Calculated properties

1. amorphous In-Ga-Zn oxide (In:Ga:Zn = 1:1:4), In atom (bonded to 4 O; to 5 O without the defect; 1.59 Å from the defect) at an O vacancy with one H 3.8 Å away (charge -1; as H on metal; the missing O was bonded to 1 In, 1 Ga and 2 Zn; the metals nearest to the vacant site are Zn at 1.6 Å, In at 1.6 Å, Zn at 2.1 Å, Zn at 2.4 Å and Ga at 2.9 Å): HSE06 on r²SCAN geometries (remark: such values missed their lab check, which had only other elements; a learned potential made the glass; it may ionize in a larger cell; metals trap two of the electrons, and in HSE06 such forms are almost never as stable as charge +1; the sign means little, as η is near 1) ¹¹⁵In C_Q 220 MHz
2. hydroxylated cubic bixbyite In2O3(111) (3.4 bridging OH/nm²), F atom (in C2F3O2; bonded to C; one of 3 alike) of the adsorbed product of the step OH* + CF3COOH → O2CCF3* + H2O, adsorbate coverage of 0.56 per nm²: HSE06 ΔSCF on r²SCAN+rVV10 geometries (remark: not checked against measurements; the product may have lower forms) F 1s binding energy shift relative to F bonded to C in gas-phase CF3COOH -1.62 eV
3. reaction Al(CH3)3* → Al(CH3)2* + CH3* on Rh(111) precovered with 1.3 hfac per nm², 1.57 nm² cell, hfac: hexafluoroacetylacetonate: r²SCAN+rVV10//rev-vdW-DF2 (remark: the same calculation in rev-vdW-DF2 missed its lab check on clean surfaces' barriers; the slab's lower magnetic state isn't used) apparent activation barrier, referenced to the gas-phase reactant -2.60 eV
4. the reaction SiH3Cl* → SiH3* + Cl* on Ni/Si-terminated NiSi(111) precovered with 1.3 iPr-amd per nm², 1.54 nm² cell, iPr-amd: N,N'-diisopropylacetamidinate: harmonic transition-state theory on rev-vdW-DF2 (remark: this method missed its lab check on clean surfaces' barriers; an adsorbed state may be short-lived; only an estimate, as no saddle converged) log10 of the forward rate coefficient in s⁻¹ at 200 °C 9.8, log10 of the forward rate coefficient in s⁻¹ at 300 °C 10.1, log10 of the forward rate coefficient in s⁻¹ at 400 °C 10.3
5. bilayer of GaSe-type Ga2SSe (Se-Ga-Ga-S from the bottom) on ZrS2 sliding from AbC AccA to AbC BaaB stacking, anion positions in capital letters, lowest plane first, strained to remove the lattice mismatch: optB86b-vdW (remark: not checked against measurements) cell parameter a 3.669 Å, change in the electrostatic potential jump, upper minus lower vacuum -86.5 mV, 2D ferroelectric polarization (half the magnitude of the out-of-plane dipole change per area on switching) 0.383 pC/m
6. single Cl atom on freestanding graphene with one C monovacancy: r²SCAN+rVV10 (remark: r2SCAN+rVV10 missed the one such barrier measured) energy at the transition state for passing through, with respect to adsorption on the pristine sheet 2.01 eV
7. TaC (Fm-3m, No. 225), vacancy-mediated migration of osmium, C-site species + V_C pair, chemical-potential range cut off by elemental precipitation or spontaneous vacancies, stability against other compounds not imposed: DFT-r2SCAN (remark: this method missed its lab check; diffusion in real samples may be far faster) Q with thermal equilibrium vacancies (Ta-rich limit) 2.59 eV, Q with thermal equilibrium vacancies (C-rich limit) 3.22 eV
8. amorphous Si2N2O, reaction Si-N + CH3OH → Si-OCH3 + H-N of one molecule with one Si-N bond, at one 1.69 Å bond picked as typical, with the attacked Si bonded to 1 O and 3 N, and the leaving N to 3 Si at angles of 90° and 156° to the bond, at the transition state: r²SCAN+rVV10 (remark: a learned potential made the glass; the attacked bond doesn't fully break) imaginary vibrational frequency with the remaining glass atoms frozen 707 1/cm, internuclear distance r between the attacked silicon and the leaving nitrogen 1.83 Å, r(Si_attacked–O_molecule) 1.92 Å, distance between the O of the molecule and the transferred H 1.28 Å, distance of the transferred hydrogen atom from the leaving nitrogen atom 1.22 Å
9. Y monomer on Pd(111): transition-state theory on r²SCAN+rVV10 with PBEsol's prefactor (remark: this method missed its lab check on barriers; the slab's magnetism may be an artefact) rate constant k_hop(25 °C) per path, easiest direction 3.1e+10 s⁻¹, rate constant k_hop(100 °C) per path, easiest direction 7e+10 s⁻¹
10. N-vacancy–2H complex near the interface of an Al2O3 overlayer on GaN(0001), 1.5 Å from the Al2O3/Ga-face GaN(0001) interface (interface 1), on the GaN side: HISS (remark: one site in one model; a metastable level in HSE06; the same calculation in HSE06 missed its lab check) +2/+1 trap level above the GaN valence band edge 1.47 eV, +1/0 trap level above the GaN valence band edge 3.68 eV, 0/-1 trap level above the GaN valence band edge 3.22 eV
11. reaction Al(N(CH3)2)(CH3)* → Al(N(CH3)2)* + CH3* on Al-terminated D023-ZrAl3(110): r²SCAN+rVV10//rev-vdW-DF2 (remark: the same calculation in rev-vdW-DF2 missed its lab check) E_a from the adsorbed reactant 0.83 eV
12. hydroxylated α-Al2O3(0001), with 15.3 bridging OH per nm², reaction O-H* + O-Zn(OH)* → (O)2Zn* + H2O (condensation; following O-H* + ZnMe2 → O-ZnMe* + CH4 and then O-ZnMe* + H2O → O-Zn(OH)* + CH4; the grafted Zn is bonded to one O and two OH of the surface), simulation box cross-sectional area: 1.37 nm2: r²SCAN+rVV10 slab HOMO energy vs. vacuum before reaction -6.05 eV, vacuum-referenced LUMO level of the slab prior to the reaction -1.12 eV, outward dipole change Δμ per cell (TS − initial surface) 0.47 e Å
13. gaseous IrCl(CO)3, name: tricarbonylchloroiridium: G0W0@ωB97X-D3(BJ)//ωB97X-D3(BJ) (remark: not checked against measurements) E_B of occupied level 13 (numbered from the HOMO, degenerate levels grouped) 19.7 eV, E_B of occupied level 14 (numbered from the HOMO, degenerate levels grouped) 20.1 eV, E_B of occupied level 15 (numbered from the HOMO, degenerate levels grouped) 20.6 eV, E_B of occupied level 16 (numbered from the HOMO, degenerate levels grouped) 23.7 eV, E_B of occupied level 17 (numbered from the HOMO, degenerate levels grouped) 35.3 eV, E_B of occupied level 18 (numbered from the HOMO, degenerate levels grouped) 36.3 eV
14. 4H-SiC, rhodium at the silicon position, 4H polytype, charge -2, spin 3/2, on the hexagonal site of Si, about C3v symmetry, nucleus: C with 3 Si at 1.82 Å and 1 Rh at 2.09 Å, 2.09 Å from the atom with the most spin: DD-PBE0 on HSE06 geometries isotropic HFCC for ¹³C 5.90 MHz, axial component b of the carbon-13 hyperfine tensor (A∥ = a + 2b) 3.72 MHz, spin density integrated over the atom's Voronoi cell 0.166 electrons
15. Zn2SnO4 (P4122) with Zr on 6.25% of the Zn sites (1.5×10²¹ cm⁻³), periodic array of neutral dopants, site beside 6 O, at the undoped r2SCAN lattice, site symmetry 2, no spin-orbit coupling: TASK on r²SCAN geometries (remark: not checked against measurements; another form is close in energy, and other methods may prefer it) shift of the valence band maximum on doping, referenced to the host atomic cores -0.109 eV, remaining spectral weight at the top of the valence band 84 %, Zr contribution to the valence band maximum 0.2 %, host-core-aligned shift of the conduction band minimum (CBM) with doping -0.157 eV, retained spectral weight at the conduction band minimum (CBM) 97 %, zirconium character of the conduction band edge 1.0 %
16. Al on Ga's site near the interface of amorphous Al2O3 on β-Ga2O3(-201), β-Ga2O3, 0.5 Å from interface 1: TASK (remark: one site in one model; shallow levels aren't counted) stable charge across the gap of β-Ga2O3 0.00 e